First-principles data

Task: estimate the DFT-r2SCAN result for a missing O atom complexed with a Mg substitutional on In in bixbyite indium oxide (space group Ia-3) (In site type: 6 × O at mean 2.19 Å, spin polarization 1 μB at q = +2 and 0 μB at q = +1, metastable minimum used for q = +1) (remark: one charge would lose its carrier to a band; depends on the cell's size; such values missed their lab check).
Answer: 1D effective phonon energy ħΩ, charge +2, +2/+1 CCD 19 meV, reorganization energy in charge state +1, from the optimized geometry of charge state +2 0.36 eV, Huang–Rhys factor on the q = +1 potential energy surface, starting from the q = +2 structure 7.0, 1D effective phonon energy ħΩ, charge +1, +2/+1 CCD 37 meV and luminescence band width at 0 K for capture of an electron by the defect with charge +2 0.37 eV

Q: What does r²SCAN on r²SCAN+rVV10 geometries give for a surface Zn atom (bonded to H and 3 O; 1.2 Å below the adsorbate-free surface's top heavy atom) beside reacted trisilylamine (split into H8NSi3 (on O and Zn) and H (on Zn)) on ZnO(0001) (wurtzite, hydroxylated, 5.6 bridging OH/nm²) (adsorbed at an areal density of 0.92/nm²) (remark: the slab has an unscreened polarization field; other products may be lower)?
A: The initial-state Bader charge of Zn (no core hole) is 1.10 e and the final-state Bader charge of Zn, including the core-hole charge is 1.69 e.

Q: What does DFT-HSE06 give for substitutional defect La_Mo in an unsupported 2H-MoTe₂ sheet one monolayer thick (remark: may be a broken-symmetry spin state; such sites, shapes and spins missed their lab check)?
A: The spin magnetic moment per supercell, charge state -2 is 1 μB.

Task: estimate the r²SCAN+rVV10//rev-vdW-DF2 result for the reaction Cu(hfac)2* → Cu(hfac)* + hfac* on Al-terminated θ-CuAl2(001) precovered with 21.9 Cu per nm² (1.83 nm² cell, hfac: hexafluoroacetylacetonate) (remark: the same calculation in rev-vdW-DF2 missed its lab check on clean surfaces' barriers; the surface itself rearranges; counts from the reactant's rearranged layer; the layer is metastable; only an estimate, as no saddle converged; it binds differently on the clean surface).
Answer: difference in gas-referenced transition-state energy between the covered and clean surfaces (covered − clean) 2.04 eV